First-principles data

| compound | system | functional | remark | result |
|---|---|---|---|---|
| amorphous InGaZnO4 (cooled at 270 K/ps) | O atom (bonded to 1 In and 3 Zn; 3.91 Å from the defect) at an O vacancy holding one H (charge +1; as H on metal; the missing O was bonded to 2 In and 2 Zn; nearest metals Zn at 2.0 Å, Zn at 2.0 Å, In at 2.1 Å, Zn at 3.2 Å and Ga at 3.3 Å) | HSE06 on r2SCAN geometries | such values missed their lab check; a learned potential made the glass; includes a lasting rearrangement of the glass | nuclear quadrupole coupling constant C_Q of ¹⁷O 3.25 MHz |
| amorphous Ga-Zn oxide (Ga:Zn = 1:2) | O atom (bonded to 1 Ga and 3 Zn; 2.68 Å from the defect) at an O vacancy (charge 0; the missing O was bonded to 1 Ga and 2 Zn; nearest metals Zn at 1.4 Å, Ga at 1.5 Å, Zn at 2.2 Å, Ga at 3.2 Å and Ga at 3.5 Å) | r2SCAN | such values missed their lab check; a learned potential made the glass | nuclear quadrupole coupling constant C_Q of ¹⁷O 2.50 MHz; quadrupolar asymmetry 0.37 |
| amorphous InGaZnO_x (In/Ga/Zn molar ratio 5/1/3) | O atom (bonded to 3 In; to 3 In and 1 Zn without the defect; 1.38 Å from the defect) at interstitial H (charge -1; as a hydroxyl; nearest metals Zn at 2.4 Å, Ga at 2.5 Å, In at 2.6 Å, In at 2.7 Å and In at 2.8 Å) | LAK on r2SCAN geometries | such values missed their lab check; a learned potential made the glass; metals trap two of the electrons, and in HSE06 such forms are almost never as stable as charge +1 | nuclear quadrupole coupling constant C_Q of ¹⁷O -2.19 MHz |
| amorphous InGaZnO_x (In/Ga/Zn molar ratio 1/4/1) | O atom (bonded to 2 Ga and 1 Zn; 3.04 Å from the defect) at an O vacancy holding two H (charge 0; as two H on metals; the missing O was bonded to 3 Ga; nearest metals Ga at 1.8 Å, Ga at 2.0 Å, Ga at 2.4 Å, Ga at 2.8 Å and Zn at 3.2 Å) | HSE06 on r2SCAN geometries | such values missed their lab check; a learned potential made the glass | nuclear quadrupole coupling constant C_Q of ¹⁷O 5.35 MHz |